Simulation summary

r²SCAN predicts that an In atom (bonded to 4 O; 3.74 Å from the defect) at an O vacancy holding one H (charge -1; as H on metal; the missing O was bonded to 3 In; nearest metals In at 1.9 Å, In at 2.0 Å, In at 3.4 Å, In at 3.5 Å and Zn at 3.5 Å) in amorphous In-Zn mixed oxide with a molar In-to-Zn ratio of 5:1 (remark: not checked against measurements; a learned potential made the glass; it may ionize in a larger cell; metals trap two of the electrons, and in HSE06 such forms are almost never as stable as charge +1; without the cell's charged background, about 0.2 eV higher per unit of positive charge; with the core hole its sign may differ) has an initial-state In 1s core-level binding energy shift relative to the In average in the defect-free film of 0.18 eV and an In 1s BE shift (initial state only, same atom, defective minus pristine) of -0.12 eV.
r²SCAN predicts that an In atom (bonded to 6 O; to 5 O without the defect; 3.36 Å from the defect) at an O vacancy with one H 3.7 Å away (charge -1; as H on metal; the missing O was bonded to 1 In and 2 Zn; the metals nearest to the vacant site are Zn at 1.7 Å, In at 1.8 Å, Zn at 1.8 Å, Zn at 3.0 Å and In at 3.4 Å) in amorphous In-Zn oxide (In:Zn = 2:1) (remark: not checked against measurements; a learned potential made the glass; it may ionize in a larger cell; metals trap two of the electrons, and in HSE06 such forms are almost never as stable as charge +1; without the cell's charged background, about 0.2 eV higher per unit of positive charge; with the core hole its sign may differ) has an initial-state In 1s core-level binding energy shift relative to the In average in the defect-free film of 0.10 eV and an In 1s BE shift (initial state only, same atom, defective minus pristine) of -0.32 eV.
r²SCAN gives an In atom (bonded to 5 O; 3.72 Å from the defect) at an O vacancy holding two H (charge 0; as two H on metals; the missing O was bonded to 2 In, 1 Ga and 1 Zn; nearest metals In at 2.0 Å, Ga at 2.3 Å, Zn at 2.6 Å, In at 2.6 Å and Zn at 3.5 Å) in amorphous InGaZnO4 with a low mass density of 4.75 g cm⁻³ (remark: not checked against measurements; a learned potential made the glass; includes a lasting rearrangement of the glass; with the core hole its sign may differ) an initial-state In 1s core-level binding energy shift relative to the In average in the defect-free film of -0.10 eV and an In 1s BE shift (initial state only, same atom, defective minus pristine) of 0.11 eV.
r²SCAN gives an In atom (bonded to 6 O; 2.65 Å from the defect) at interstitial H (charge -1; as H on metal; nearest metals In at 1.9 Å, In at 2.0 Å, In at 2.7 Å, In at 2.9 Å and In at 3.5 Å) in amorphous InGaZnO_x (In/Ga/Zn molar ratio 4/1/1) (remark: not checked against measurements; a learned potential made the glass; usually not the lowest form at this charge; without the cell's charged background, about 0.2 eV higher per unit of positive charge; with the core hole its sign may differ) an initial-state In 1s core-level binding energy shift relative to the In average in the defect-free film of -0.03 eV and an In 1s BE shift (initial state only, same atom, defective minus pristine) of 0.10 eV.